Q: What does r2SCAN+rVV10 give for the titanium nitride (100)/lead zirconate (011) interface, fit 2 (remark: this method failed a lab check: work of separation)?
A: The work of separation is 1.22 J/m².